Simulation summary

Crystal, Space group, Case, expt., Theory, Remark, Result
YCoC2, Amm2, -, -, DFT (r2SCAN), doubtful, phonon-limited resistivity at 300 K 58.6 μΩ cm
BaPbSe₂, #123, -, -, PET-OMat-S (machine-learned potential), -, bulk modulus 39 GPa
MgHg₂Zn₃Se₆, #156, -, -, DFT (PBEsol), -, elastic constant C33 101.7 GPa; elastic constant C44 15.81 GPa; Poisson's ratio (Hill average) 0.347; longitudinal speed of sound in a polycrystal 3.647 km/s; transverse speed of sound in a polycrystal 1.764 km/s; elastic Debye temperature 201.7 K
ordered ZnTe₀.₂₅S₀.₇₅, #6, -, -, r2SCAN+rVV10, -, electron effective mass 0.20 electron masses
Al₂S₂Se, #9, -, -, DFT (PBEsol), doubtful: two programs disagree under PBEsol, volume 22.6 Å³ per atom
Ca2Sn3, Immm, -, -, DFT (r2SCAN), -, density 4.903 g/cm³; mean distance to the nearest neighbour 3.112 Å; lattice constant a 4.430 Å; lattice constant b 7.013 Å; lattice constant c 9.512 Å; mean distance from the Sn site to its first shell of neighbours 2.997 Å
BaPt₃Ni₂, #191, -, -, DFT (LDA), -, density of states within about 0.2 eV of the Fermi level 0.834 states/eV per atom
MoMnFeAl, #99, "biaxial ε_∥ = +2.4%, (100) plane", -, MS1, -, "density of states within about 0.2 eV of the Fermi level 0.345 states/eV per atom; mean Fermi velocity 2.996 10⁵ m/s; energy relative to the unstrained cell 19.40 meV/atom; mean in-plane stress, positive in tension 10.06 GPa"
vanadium monosulfide (VS), #62, "biaxial ε_∥ = +0.5%, (001) plane", -, CHGNet 0.3.0 (machine-learned potential), -, lowest optical phonon at the zone centre (negative if imaginary) 102.9 cm⁻¹
MnGaGe, #129, uniaxial [100] strain of -0.8%, -, PBEsol+DMFT, -, largest lasting moment of a d shell in the paramagnet 2.381 μB; largest instantaneous moment of a d shell 2.882 μB
CaOF, #12, -, -, DFT (PBEsol), without LO-TO splitting, highest zone-center phonon 901 cm⁻¹
SnTe, P63mc, -, SnTe (Fm-3m): density 6.478 g/cm³, r2SCAN+rVV10, -, density 6.057 g/cm³; mean distance to the nearest neighbour 2.933 Å; lattice constant a 4.283 Å; lattice constant c 17.00 Å; mean distance from the Te site to its 3 nearest neighbours 2.933 Å
FrKI₂, #166, "biaxial ε_∥ = +1.5%, (0001) plane", -, DFT (PBEsol), -, static dielectric constant 5.9
PbGe₃O₈, #10, -, -, PET-MAD-S 1.6 (machine-learned potential), without LO-TO splitting, highest zone-center phonon 811 cm⁻¹
LiTiPdGa, #216, -, -, DFT (LDA), -, electron effective mass 2.46 electron masses
ZrCuInAl, Pmmm, -, -, r2SCAN+SOC, -, volume 17.8 Å³ per atom
K₂PdSe₂, #36, -, -, DFT (PBEsol), -, lowest optical phonon at the zone centre (negative if imaginary) 18.66 cm⁻¹; mean electronic relative permittivity 6.464; long-wavelength refractive index (mean over directions) 2.542
TaCu₂Ga₃, #123, -, -, vdW-DF2, -, density of states within about 0.2 eV of the Fermi level 0.354 states/eV per atom
HfSn₄S₆Se₄, #156, "biaxial ε_∥ = +0.75%, (0001) plane", -, r2SCAN+D3(BJ)-ATM, -, calculated smallest direct gap 1.289 eV
Ag₂ThAu₂Se₄, #12, -, -, DFT (PBEsol), -, volume 21.6 Å³ per atom
KNa₂POS₃, #8, "biaxial ε_∥ = +1.5%, (001) plane", -, hybrid DFT (HSE06), -, calculated band gap 4.28 eV
La₃CuN₃, #123, -, -, HSEsol, -, density of states within about 0.2 eV of the Fermi level 0.182 states/eV per atom
Al₃BP₃Sb, #156, -, -, hybrid DFT (HSE06), -, lowest optical phonon at the zone centre (negative if imaginary) 42.52 cm⁻¹
TaNbWMo, #139, -, -, DFT (r2SCAN), -, density of states within about 0.2 eV of the Fermi level 0.640 states/eV per atom
Ga₂Al₂P₃Sb, #35, -, -, hybrid DFT (HSE06), -, volume 22.4 Å³ per atom
ordered PbGe₀.₇₅Sn₀.₂₅, #8, -, -, hybrid DFT (HSE06), -, formation energy 0.31 eV per atom
RuPt₂Li, #123, -, -, DFT (r2SCAN), -, "resistivity times mean free path, ρλ (in the basal plane) 5.211 10⁻¹⁶ Ω m²; resistivity times mean free path, ρλ (along c) 17.30 10⁻¹⁶ Ω m²"
Cd₃Cu, #123, -, -, DFT (r2SCAN), -, volume 18.7 Å³ per atom
ReAlPb, #107, -, -, DFT (LDA), -, lowest optical phonon at the zone centre (negative if imaginary) 104.5 cm⁻¹
InAl3Sb4, Cm, -, -, PET-OMAD-S (machine-learned potential), -, lowest optical phonon at the zone centre (negative if imaginary) 40.95 cm⁻¹
GaAl2B2Sb5, Imm2, -, -, PET-OMAD-S (machine-learned potential), -, shear modulus (Hill average) 34.21 GPa; Young's modulus (Hill average) 87.40 GPa; Poisson's ratio (Hill average) 0.278; Vickers hardness (empirical estimate) 5.165 GPa; longitudinal speed of sound in a polycrystal 4.617 km/s; transverse speed of sound in a polycrystal 2.562 km/s
LaSc₂Mg₃, #123, -, -, DFT (LDA), -, formation energy -0.04 eV per atom